Computed values

Task: estimate the PBEsol on r²SCAN geometries result for Nb on Ti's site in amorphous Ti38B25N37 (mean over sites) (remark: not checked against measurements; a learned potential made the glass; sites were chosen for an easy hop of the host's atom).
Answer: E_bind to an adjacent Ti vacancy (> 0 for attraction) 0.04 eV

Task: estimate the RPBE on r²SCAN geometries result for Pt on Ti's site in amorphous Ti42Si8N50 (mean over sites) (remark: not checked against measurements; a learned potential made the glass; some hops don't start from their lowest state; some hops differ from the host atom's; only 2 sites gave a value; sites were chosen for an easy hop of the host's atom).
Answer: E_bind to an adjacent Ti vacancy (> 0 for attraction) -0.13 eV

Q: What does RPBE on r²SCAN geometries give for B at an Ti site in a-Ru50Ti50 (avg. over sites) (remark: not checked against measurements; a learned potential made the glass; only 1 site gave a value; sites were chosen for an easy hop of the host's atom)?
A: The E_bind to an adjacent Ti vacancy (> 0 for attraction) is 0.60 eV and the migration energy for exchange with a neighbouring Ti vacancy is 0.29 eV.

Q: What does PBEsol on r²SCAN geometries give for P at an Ti site in a-Ti42C17N41 (avg. over sites) (remark: not checked against measurements; a learned potential made the glass; only 2 sites gave a value; sites were chosen for an easy hop of the host's atom)?
A: The E_bind to an adjacent Ti vacancy (> 0 for attraction) is 0.91 eV.